DFT (r2SCAN) predicts that CoCu₂ [P3̄m1] (remark: doubtful) has a ΔHf of 0.2 eV/atom.

r²SCAN+D3(BJ) predicts that Ge₃Si₂C [I4̄m2] (remark: doubtful: it includes the strain energy of another functional's geometry) has a ΔHf of 0.4 eV/atom.

PET-MAD-S 1.6 (machine-learned potential) gives Zr₄GeSi [I422] a ΔHf of -0.8 eV/atom.

AM05 predicts that BiZrHf [I4/mmm] has a ΔHf of -0.2 eV/atom.

DFT-PBEsol gives SnCoLi₂O₄ [P2/m] a ΔHf of -1.6 eV/atom.

rev-vdW-DF2 predicts that VLi₃Te₄ [P4̄3m] has a ΔHf of -0.7 eV/atom.

WC predicts that AuCoSr₂P₂ [P6̄m2] has a ΔHf of -0.8 eV/atom.

DFT-PBEsol predicts that Al₅Ga₂P₄As₃ [R3m] has a ΔHf of -0.5 eV/atom.

DFT-PBEsol predicts that W₃Ta [P4/nmm] has a ΔHf of -0.1 eV/atom.

SevenNet-l3i5 (machine-learned potential) predicts that LiNbO3-type MgTiO3 [R3c] has a ΔHf of -2.9 eV/atom. Experiment gives MgTiO3 (trigonal, R-3) a formation enthalpy of -1572.6 kJ/mol, or -3.2598 eV/atom (298 K).

r²SCAN+D3(BJ) predicts that Al₄PAs₂Sb [P4̄m2] has a ΔHf of -0.5 eV/atom.

DFT (r2SCAN) gives PbCsBr₃ [I4/mcm] a ΔHf of -1.6 eV/atom.

r²SCAN+rVV10 predicts that MnNi5 [Cmmm] has a ΔHf of -0.1 eV/atom.

DFT (r2SCAN) gives Be₂Si₂Bi₃Sb [C2] a ΔHf of 0.2 eV/atom.

DFT (r2SCAN) predicts that AuLaSe₂ [C2/m] has a ΔHf of -1.4 eV/atom.

hybrid DFT (HSE06) predicts that PdIrSc₂ [P4/mmm] has a ΔHf of -1.1 eV/atom.